Simulation summary

crystal; space group; case; method; remark; result
La2ScZn; P4mm; (110) slab, 5.0 Å thick film; hybrid DFT (HSE06); -; E_vac − E_F 2.99 eV
YbPd2Si; Pnma; (010) slab, 3.4 Å thick film; DFT (r2SCAN); -; surface formation energy 1.59 J/m²
Sc2Co2Si; Immm; (100) slab, 7.5 Å thick film; MACE-MPA-0 (machine-learned potential); -; surface formation energy 1.82 J/m²
BaHfAs2O8; P-3; Bi substituting for As, 1 in 6; DFT-PBEsol; -; energy of substitution 3.40 eV
Zr3AlN; Cmcm; (110) slab, 9.6 Å thick film; BEEF-vdW; doubtful: it includes the strain energy of another functional's geometry; surface formation energy 2.12 J/m²
RuCuAl; F-43m; gold-on-ruthenium substitution, 1 out of 8; hybrid DFT (HSE06); -; calculated energy gap between occupied and unoccupied states 0.000 eV
TiMo2Si2C5; P3m1; indium-on-silicon substitution (site 1 of 2), 1 out of 8; MS-PBEl; doubtful: it includes the strain energy of another functional's geometry; energy of substitution 2.66 eV
Hf2ZrTiSe8; P2; free-standing 2D crystal, layer count 2; SOGGA; -; CBM depth below vacuum 5.24 eV